First-principles data

RPBE//r²SCAN+rVV10 predicts that the reaction 1/2 H2(g) → H(surface) on initially bare Al(110), after adsorbing 1.1 H per nm² (0.90 nm² cell) (remark: r2SCAN+rVV10 missed its lab check) has a mean reaction energy (from zero up to this coverage) of 0.14 eV.

HSE06//r²SCAN+rVV10 predicts that the reaction H(g) → H(surface) on monolayer H-terminated Si(110) (one H per top Si atom) after uptake of a further 3.2 H atoms per nm² (1.25 nm² cell) (remark: r2SCAN+rVV10 missed its lab check on metals; a rebuilt layer, which a real surface needn't reach) has a mean reaction energy (from zero up to this coverage) of -2.17 eV.

RPBE//r²SCAN+rVV10 gives the reaction O(surface) + 2 HF(g) → 2 F(surface) + H2O(g) on rearranged form of bare monoclinic HfO2(001), after replacing 2.8 O per nm² by 2 F each (1.05 nm² cell) (remark: not checked against measurements) a mean reaction energy (from zero up to this coverage) of -2.13 eV and a mean reaction energy (from 0.9 per nm² up to this coverage) of -1.95 eV.

r²SCAN+rVV10 gives the reaction H2O(g) → O(surface) + H2(g) on clean Cu(110) surface after uptake of 22.3 O atoms/nm² (0.72 nm² cell) (remark: this method missed its lab check; a rebuilt layer, which a real surface needn't reach; r2SCAN+rVV10's magnetism here may be an artefact) a mean reaction energy (from zero up to this coverage) of 0.88 eV.